Calculated properties

With r2SCAN on HSE06 geometries, we obtain for substitutional yttrium on the lanthanum site paired with the oxygen vacancy (YLa–VO) in hexagonal La2O3 (charge +1, spin 1/2, on the O site with 6 La at a mean 2.73 Å, about Cs symmetry, nucleus: La with 6 O at 2.30 to 2.72 Å, with the most spin, mean of 2 alike) (remark: the isotropic part lacks core polarization) a ¹³⁹La Fermi contact hyperfine coupling of 145 MHz and an anisotropic ¹³⁹La hyperfine coupling constant b (A∥ = a + 2b) of 23.1 MHz.